monoclinic HfNb<sub>3</sub>C<sub>2</sub>N<sub>2</sub> (Cm), neutral C on the N site (next to 2 Hf and 4 Nb), 32-atom supercell; DFT-PBEsol; density of states within about 0.4 eV of the Fermi energy: 0.358 states/eV per atom
orthorhombic VMoIr<sub>10</sub> (Imm2); DFT-PBEsol; density of states within about 0.4 eV of the Fermi energy: 0.834 states/eV per atom; mixing energy relative to MoIr<sub>5</sub> and VIr<sub>5</sub> in the P-62m structure: 0.066 meV per atom
trigonal Y<sub>6</sub>RuIn<sub>2</sub> (P31m), Ge incorporated on the In sublattice, substitution level 1/6; r2SCAN+SOC; density of states within about 0.4 eV of the Fermi energy: 0.970 states/eV per atom
rhombohedral ScHf<sub>2</sub>Fe<sub>9</sub> (R-3m); TM (remark: doubtful); density of states within about 0.4 eV of the Fermi energy: 1.101 states/eV per atom; spin polarization near E<sub>F</sub>: -5.03 %; max. atomic spin moment m<sub>s</sub>: 2.195 μB
Pt4AgTe8 (I-4m2), Se substituting for Te (4-fold site), 1 in 16; hybrid DFT (HSE06); density of states within about 0.4 eV of the Fermi energy: 0.314 states/eV per atom
ZrIrIn5 (P4/mmm), neutral Zr vacancy, 28-atom cell; HSEsol; density of states within about 0.4 eV of the Fermi energy: 0.286 states/eV per atom
tetragonal Hf<sub>3</sub>MnIr<sub>2</sub> (P4/mmm), neutral missing Mn atom, 24-atom supercell; DFT-PBEsol; density of states within about 0.4 eV of the Fermi energy: 0.543 states/eV per atom
hexagonal Cu<sub>10</sub>Sn<sub>3</sub> (P6<sub>3</sub>/m), Ge incorporated on the Sn sublattice, substitution level 1/6; DFT-PBEsol; density of states within about 0.4 eV of the Fermi energy: 0.235 states/eV per atom
Hf5Ti5Ge6 (Amm2), neutral Ge vacancy (site 3 of 4), 32-atom cell; SG4; density of states within about 0.4 eV of the Fermi energy: 0.744 states/eV per atom
tetragonal PtAg<sub>5</sub> (P4/mmm), neutral missing Ag atom (site 3 of 3), 24-atom supercell; DFT (r2SCAN); density of states within about 0.4 eV of the Fermi energy: 0.356 states/eV per atom
hcp Ag (P6<sub>3</sub>/mmc), substitutional Sb, 5.56% Sb substitution; DFT (r2SCAN); density of states within about 0.4 eV of the Fermi energy: 0.276 states/eV per atom
Mn5CoNi4 (P4/m); DFT (r2SCAN); density of states within about 0.4 eV of the Fermi energy: 0.295 states/eV per atom; spin polarization near E<sub>F</sub>: 3.74 %; max. atomic spin moment m<sub>s</sub>: 3.788 μB
tetragonal NbIrCo<sub>2</sub> (P4/mmm), neutral missing Co atom, 32-atom supercell; DFT (r2SCAN); density of states within about 0.4 eV of the Fermi energy: 0.806 states/eV per atom
rhombohedral CuAgIrBr<sub>6</sub> (R3); rVV10; density of states within about 0.4 eV of the Fermi energy: 0.770 states/eV per atom; spin polarization near E<sub>F</sub>: -20.13 %; max. atomic spin moment m<sub>s</sub>: 0.299 μB; mixing energy relative to Ag<sub>2</sub>IrBr<sub>6</sub> and Cu<sub>2</sub>IrBr<sub>6</sub> in the R-3 structure: 3.552 meV per atom
Au9AgIn2 (P4/mmm); r2SCAN+rVV10; density of states within about 0.4 eV of the Fermi energy: 0.300 states/eV per atom
tetragonal Cu<sub>14</sub>InGa (P4/mmm), neutral In on the Cu site (site 1 of 5), 32-atom supercell; DFT (r2SCAN); density of states within about 0.4 eV of the Fermi energy: 0.282 states/eV per atom